First-principles data

Calculations on CdZn4O5 [R3m] with PET-OMAD-S (machine-learned potential) yield an isotropic shear modulus μ (Hill approximation) of 32.39 GPa, a Young's modulus E in the Hill approximation of 89.79 GPa, an elastic modulus C11 of 173.3 GPa, an elastic modulus C12 of 110.7 GPa, an elastic modulus C13 of 100.3 GPa and an elastic modulus C33 of 218.7 GPa. With MACE-MPA-0 (machine-learned potential), we obtain for orthorhombic Ni2W3Ta [Fmm2, #42] an isotropic shear modulus μ (Hill approximation) of 74.43 GPa, a Young's modulus E in the Hill approximation of 204.4 GPa, a maximum phonon frequency at Γ (simulation cell) of 254.9 cm-1, an alloy formation enthalpy from the I4/mcm parent compounds W2Ni and Ta2Ni of -22.17 meV per atom, a ν_VRH of 0.373 and a v_L (polycrystal) of 4.752 km s⁻¹. Calculations on tetragonal CoPt2Mo [P4/mmm, #123] with EAM (force field) yield an isotropic shear modulus μ (Hill approximation) of 49.41 GPa, a Young's modulus E in the Hill approximation of 137.4 GPa, an elastic modulus C11 of 320.9 GPa, an elastic modulus C12 of 141.6 GPa, an elastic modulus C13 of 193.8 GPa and an elastic modulus C33 of 211.4 GPa. With PET-OMAD-S (machine-learned potential), we obtain for orthorhombic Zn3STe2 [Imm2, #44] an isotropic shear modulus μ (Hill approximation) of 26.41 GPa, a Young's modulus E in the Hill approximation of 68.35 GPa, a ν_VRH of 0.294, a v_L (polycrystal) of 4.094 km s⁻¹, a S-wave velocity of the polycrystalline material of 2.211 km s⁻¹ and a θ_D from the mean sound velocity of 252.1 K. With PET-OMat-S (machine-learned potential), we obtain for SrNiSn2Si [I4mm] an isotropic shear modulus μ (Hill approximation) of 30.55 GPa, a Young's modulus E in the Hill approximation of 79.29 GPa, an elastic modulus C11 of 97.72 GPa, an elastic modulus C12 of 48.26 GPa, an elastic modulus C13 of 47.27 GPa and an elastic modulus C33 of 106.5 GPa. Calculations on rhombohedral ordered MgAl1.5Ga0.5O4 [R-3m, #166] with DFT-PBEsol yield an isotropic shear modulus μ (Hill approximation) of 92.46 GPa, a Young's modulus E in the Hill approximation of 237.9 GPa, a maximum phonon frequency at Γ (simulation cell) of 723.7 cm-1, an alloy formation enthalpy from the Fd-3m parent compounds MgAl2O4 and MgGa2O4 of 5.173 meV per atom, a ν_VRH of 0.287 and a v_L (polycrystal) of 8.811 km s⁻¹. With DFT-PBEsol, we obtain for trigonal ZnCdMgO3 [P3m1, #156] an isotropic shear modulus μ (Hill approximation) of 28.81 GPa, a Young's modulus E in the Hill approximation of 79.98 GPa, an elastic modulus C11 of 164.7 GPa, an elastic modulus C12 of 90.17 GPa and an elastic modulus C13 of 87.62 GPa. Calculations on tetragonal ZnLiKTe2 [I-4m2, #119] with DFT-PBEsol yield an isotropic shear modulus μ (Hill approximation) of 11.17 GPa, a Young's modulus E in the Hill approximation of 28.92 GPa, an elastic modulus C11 of 56.59 GPa, an elastic modulus C12 of 6.65 GPa and an elastic modulus C13 of 11.74 GPa. With PET-OMAD-S (machine-learned potential), we obtain for MgIn2GeN4 [I-42m] an isotropic shear modulus μ (Hill approximation) of 60.55 GPa, a Young's modulus E in the Hill approximation of 158.7 GPa, an elastic modulus C11 of 199.0 GPa, an elastic modulus C12 of 107.4 GPa, an elastic modulus C13 of 118.5 GPa and an elastic modulus C33 of 169.3 GPa. With MACE-MPA-0 (machine-learned potential), we obtain for triclinic PbSn3Ge4Si4 [P1, #1] an isotropic shear modulus μ (Hill approximation) of 22.92 GPa, a Young's modulus E in the Hill approximation of 60.42 GPa, a maximum phonon frequency at Γ (simulation cell) of 346.5 cm-1, an alloy formation enthalpy from the C2/m parent compounds SnGeSi and PbGeSi of 4.299 meV per atom, a ν_VRH of 0.318 and a v_L (polycrystal) of 4.086 km s⁻¹. Calculations on monoclinic Lu3K3Se2S4 [C2/m, #12] with CAM-B3LYP yield an isotropic shear modulus μ (Hill approximation) of 27.32 GPa, a Young's modulus E in the Hill approximation of 67.98 GPa, a maximum phonon frequency at Γ (simulation cell) of 269.0 cm-1, an alloy formation enthalpy from the P-3m1 parent compounds KLuSe2 and KLuS2 of 4.773 meV per atom, a ν_VRH of 0.244 and a v_L (polycrystal) of 4.089 km s⁻¹. With DFT-PBEsol, we obtain for rhombohedral BiRbSTe [R3m, #160] an isotropic shear modulus μ (Hill approximation) of 18.05 GPa, a Young's modulus E in the Hill approximation of 45.81 GPa, an elastic modulus C11 of 60.34 GPa, an elastic modulus C12 of 18.50 GPa and an elastic modulus C13 of 21.73 GPa.